DFT results

| Compound | System | Functional | Remark | BE(Rh 3d5/2) relative to the Fermi edge with single-line experimental calibration [eV] | Rhodium 3d5/2 core-electron binding energy shift (ΔCEBE) from the same level in the substrate [eV] |
|---|---|---|---|---|---|
| bare Rh(111) surface | surface Rh atom (bonded to 9 Rh, and to S of the adsorbate; 0.1 Å above the adsorbate-free surface's top heavy atom; one of 2 alike) beside intact adsorbed EtSH, θ = 1.01 nm⁻² | RPBE ΔSCF on r2SCAN+rVV10 geometries | its lab check passed, but had no case like this; at best metastable, as a reacted form is lower | 307.08 | -0.14 |